{"compound": "Nb3W2Mo4", "space_group": "P-3m1", "method": "r²SCAN", "net spin moment [μB/atom]": 0.0}
{"compound": "Hf3C2O", "space_group": "C2/m", "method": "r²SCAN", "net spin moment [μB/atom]": 0.0}
{"compound": "TiGe64", "space_group": "P-43m", "method": "r²SCAN", "net spin moment [μB/atom]": 0.0}
{"compound": "ZnGaAlO4", "space_group": "Imma", "method": "HSE", "net spin moment [μB/atom]": 0.0}
{"compound": "AgBe35O36", "space_group": "Cm", "method": "r²SCAN", "remark": "the magnetic order is undecided", "net spin moment [μB/atom]": 0.0}
{"compound": "AlTaO4", "space_group": "Pbcn", "method": "r²SCAN", "net spin moment [μB/atom]": 0.0}
{"compound": "LaZn2", "space_group": "Imma", "method": "r²SCAN", "net spin moment [μB/atom]": 0.0}
{"compound": "Sc3Pt5", "space_group": "P-62m", "method": "r²SCAN", "net spin moment [μB/atom]": 0.0}
{"compound": "ThGa2", "space_group": "I4_1/amd", "method": "r²SCAN", "net spin moment [μB/atom]": 0.0}
{"compound": "NdMnO4", "space_group": "I4_1/amd", "method": "r²SCAN", "remark": "4f moments left out", "net spin moment [μB/atom]": 0.0}
{"compound": "BaAl2Te4", "space_group": "P4/nbm", "method": "r²SCAN", "net spin moment [μB/atom]": 0.0}
{"compound": "HfZrB4", "space_group": "Pmmm", "method": "r²SCAN", "net spin moment [μB/atom]": 0.0}
{"compound": "Cu3AsSe2S2", "space_group": "C2", "method": "r²SCANh", "net spin moment [μB/atom]": 0.0}
{"compound": "Ca3MgTe4", "space_group": "Cmmm", "method": "HSE", "net spin moment [μB/atom]": 0.0}
{"compound": "SrLaPt", "space_group": "Pnma", "method": "r²SCAN", "net spin moment [μB/atom]": 0.0}
{"compound": "Sr3Au2Zn3", "space_group": "Cmcm", "method": "r²SCAN", "net spin moment [μB/atom]": 0.0}
{"compound": "Cu4CdZnSn2S8", "space_group": "P-42m", "method": "HSE", "net spin moment [μB/atom]": 0.0}
{"compound": "Pr24Mg7Pt", "space_group": "P4/mmm", "method": "r²SCAN", "remark": "4f moments left out", "net spin moment [μB/atom]": 0.0}
{"compound": "Mg7Au2In", "space_group": "I4/mmm", "method": "r²SCAN", "net spin moment [μB/atom]": 0.0}
{"compound": "Ga7AsSe20", "space_group": "Cm", "method": "rev-vdW-DF2", "net spin moment [μB/atom]": 0.0}
{"compound": "ErCu4Ag", "space_group": "F-43m", "method": "r²SCAN", "remark": "4f moments left out", "net spin moment [μB/atom]": 0.0}
{"compound": "BaCaLaBiO6", "space_group": "P4_2/nnm", "method": "r²SCANh", "net spin moment [μB/atom]": 0.0}
{"compound": "Pd7InGe2", "space_group": "I4/mmm", "method": "r²SCAN", "net spin moment [μB/atom]": 0.0}
{"compound": "Ba2CrMoO6", "space_group": "I4/mmm", "method": "r²SCAN+U", "net spin moment [μB/atom]": 0.0}
{"compound": "suolunite (Ca2Si2O5(OH)2·H2O)", "method": "r²SCAN", "net spin moment [μB/atom]": 0.0}
{"compound": "CeRhZn2", "space_group": "Cmcm", "method": "r²SCAN", "remark": "the magnetic order is undecided", "net spin moment [μB/atom]": 0.0}
{"compound": "SrLaAlO4", "space_group": "I4mm", "method": "HSE", "net spin moment [μB/atom]": 0.0}
{"compound": "Y2Ir6B", "space_group": "Fm-3m", "method": "r²SCAN", "net spin moment [μB/atom]": 0.0}
{"compound": "Na2Bi", "space_group": "Immm", "method": "r²SCAN", "net spin moment [μB/atom]": 0.0}
{"compound": "Nd5Te6", "space_group": "C2/m", "method": "r²SCAN", "remark": "4f moments left out", "net spin moment [μB/atom]": 0.0}
{"compound": "Ba2HgS3", "space_group": "Pnma", "method": "r²SCAN", "net spin moment [μB/atom]": 0.0}
{"compound": "Sc3Si", "space_group": "Pm-3m", "method": "r²SCAN", "net spin moment [μB/atom]": 0.6}